Computed values

| Formula | Space group | Theory | Mean distance from the Al site to its 4 nearest neighbours [Å] |
|---|---|---|---|
| monoclinic InAl3P2As2 | Cm | GGA-PBEsol | 2.423 |
| monoclinic AlBr2 | C2/m | HSE06+D3 | 2.428 |
| monoclinic FrAlS2 | C2/c | r²SCAN | 2.257 |
| monoclinic CuHg2AlTe4 | Cm | r²SCAN | 2.692 |
| monoclinic Cu2ZnAl2Se5 | Cm | r²SCAN | 2.413 |
| monoclinic AlGa3Se4Te2 | Cm | HSE | 2.507 |
| monoclinic Al2B2AsBi3 | C2 | r²SCAN | 2.673 |
| monoclinic YAl2GaN4 | Pm | HSE | 1.954 |
| monoclinic In4AlAs3Sb2 | Cm | r²SCAN | 2.557 |